DFT results

Formula	Space group	Functional	Result
CoMn2S2O4	Cm	rVV10	magnetic moment per atom 0.56 μB/atom
Cu3Ta	Fm-3m	HSE06	average DOS within approximately ±0.2 eV of the Fermi level 0.227 states/eV per atom; mean Fermi speed 6.253 10⁵ m/s